## gaseous AsF2Cl⁺, doublet, cation of: chlorodifluoroarsine
ωB97X-D3(BJ) results
As-F distance (center to ligand): 1.666 Å
As-Cl distance: 2.060 Å
Cl-As-F angle: 109 degrees
F-As-F angle: 103 degrees

## dissociation of gaseous NbI4⁺ into NbI3 and I⁺
ωB97M-V//ωB97X-D3(BJ) results
remark: not checked against measurements; includes a large, rough spin-orbit shift; unsure, as CCSD(T) disagrees
dissociation energy at 0 K: 5.50 eV

## SiIN(C(CH3)(NCH3))(CH3)* + I* formation from SiI2N(C(CH3)(NCH3))(CH3)* on (100)-oriented, Co/Si-terminated CoSi
r2SCAN+rVV10//rev-vdW-DF2 results
remark: not checked against measurements; an adsorbate has partly split; close to its periodic image, so may depend on the cell's size; the slab's lower magnetic state isn't used
reaction energy (each species adsorbed separately): -0.32 eV

## cluster of 6 W atoms on W(110), most stable structure located, not reacted with the substrate
RPBE results
remark: the same calculation in r2SCAN+rVV10 missed its lab check
binding energy per atom against isolated adatoms (positive if bound): 0.45 eV
energy to detach one atom as an isolated adatom: 0.89 eV
energy per atom relative to the bulk metal: 0.78 eV
binding energy per atom against free atoms (positive if bound): 6.88 eV
energy to split into adsorbed clusters of 4 and 2 atoms: 1.06 eV
energy to split into adsorbed clusters of 3 and 3 atoms: 1.50 eV

## gaseous Ni(EtCp)2, name: bis(ethylcyclopentadienyl)nickel
ωB97M-V//ωB97X-D3(BJ) results
C 2p share of the orbital emptied by vertical ionization: 72 %
Ni 3d share of the orbital emptied by vertical ionization: 26 %
root-mean-square radius of the orbital emptied by vertical ionization: 2.2 Å

## La-substituted wurtzite Al0.67Sc0.33N (4.17% cation-site substitution), zero pressure, one Al30Sc16La2N48 SQS
r2SCAN+rVV10 results
mean Bader charge of Al: 2.49 e
mean Bader charge of Sc: 1.88 e
mean Bader charge of La: 1.79 e
mean Bader charge of N: -2.26 e

## P21/c monoclinic phase of HfO2 with Be dopants at 3.12% of cation sites and charge-neutralizing O vacancies at 1.56% of sites, zero pressure, one Hf31BeO63 SQS
GGA-PBEsol results
remark: not checked against measurements
shortest edge of the pseudocubic cell: 5.088 Å
middle edge of the pseudocubic cell: 5.170 Å
longest edge of the pseudocubic cell: 5.275 Å

## p(2×2) buckled-dimer reconstruction of clean Si(100), band of the antisymmetric C-H stretch of CH3 bonded to Si (6 modes per cell) at the reacting site after the step SiMe3Cl → SiMe3* + Cl*, simulation cell of 1.2 nm²
r2SCAN+rVV10 results
remark: the product may have lower forms
harmonic wavenumber of the band's lowest mode: 3081 cm-1
harmonic wavenumber of the band's highest mode: 3104 cm-1

## InGaZnO4 (amorphous), In atom (bonded to 6 O at 2.03 to 2.26 Å), pristine structure from quench run 5
HSE06 on r2SCAN geometries results
remark: such values missed their lab check, which had only other elements; a learned potential made the glass
quadrupole coupling C_Q of ¹¹⁵In: -220 MHz

## C2H6* dissociation to 2 CH3* on Ir(211)
harmonic transition-state theory on RPBE//rev-vdW-DF2 results
log10 of the backward rate constant in s⁻¹ (300 °C, per site at unit coverages): -7.0
log10 of the reaction probability per collision from the gas (300 °C): -17.8

## an O vacancy near the interface of amorphous SiO2 on amorphous InGaZnO4 (model 2), 0.5 Å into the amorphous InGaZnO4 from interface 1, total charge +1, reaction: H in the O vacancy → the vacancy + H on a nearby anion
r²SCAN results
remark: one path at one site in one model; only H's modes are counted; not checked against measurements
zero-point correction to the forward barrier (with hydrogen): -0.103 eV
zero-point correction to the forward barrier (with deuterium): -0.073 eV
zero-point correction to the reverse barrier (with hydrogen): -0.193 eV
zero-point correction to the reverse barrier (with deuterium): -0.136 eV
zero-point correction to the reaction energy (with hydrogen): 0.089 eV
zero-point correction to the reaction energy (with deuterium): 0.063 eV

## Pu2C3-type Y2C3, cell and coordinates from the r²SCAN meta-GGA
LAK results
mean Fermi velocity: 2.08 ×10⁵ m/s

## non-crystalline Si3N4 with 4.3 surface NH2 and 4.3 surface NH per square nanometer, reaction N-H* + MoO2Cl2 → N-MoO2Cl* + HCl at a full inhibitor layer of acetic acid (bound by AcOH + NH2* → C2H3O2* + NH3; 4.3 per nm²), less one molecule per cell,, supercell area of 1.16 nm²
optB88-vdW//r2SCAN+rVV10 results
remark: not checked against measurements; its edge-sharing tetrahedra may be unusually reactive; one patch of a glass that a learned potential made; the slab has a lower form
transition-state energy (relative to the separated reactants): -0.11 eV
activation barrier (from the adsorbed state): 1.18 eV
reaction energy (from the separated reactants to the adsorbed products): -0.51 eV
reaction energy (from the separated reactants to the separated products): -0.08 eV

## parallel vdW bilayer with the lower MoS2 layer on AbA sites and the upper WS2 layer on BcB sites, stacking order: bottom → top, anions: uppercase, in-plane lattices: strained to match
HSE06-D3(BJ) on r2SCAN+rVV10 geometries results
remark: not checked against measurements
electrostatic potential step (vacuum above minus below): -24.8 mV

## oxygen interstitial defect in amorphous In-Ga-Zn oxide of metal composition In:Ga:Zn = 2:1:1, electron chemical potential at the CBM, ½O2 as the reservoir
HISS results
remark: a learned potential made the glass; not checked against measurements, and a related check on crystals missed
standard deviation over sites of the formation energy (charge 0): 0.21 eV
standard deviation over sites of the formation energy (charge -2): 0.37 eV

## unmodified anatase TiO2(101), etch step HCl(g) → Cl (on 1 Ti) + H (on 1 O) (HCl splitting its H-Cl bond, starting over Ti and O), cell area 1.16 nm²
HSE06-D3(BJ)//r2SCAN+rVV10 results
remark: not checked against measurements
adsorption energy before reaction (negative if bound): -0.57 eV
reaction energy (from the separated reactants to the product): -1.08 eV